Computed values

PBEsol ΔSCF on r2SCAN+rVV10 geometries run on clean Cu(111), N atom (bonded to 2 N, and to Cu of the surface) of intact adsorbed benzotriazole, adsorbed at an areal density of 1.14/nm² (remark: not checked against measurements) finished: core-level N 1s binding-energy shift (relative to N bonded to 2 N in gaseous benzotriazole, after adding the adsorbate-free surface's work function) = -1.11 eV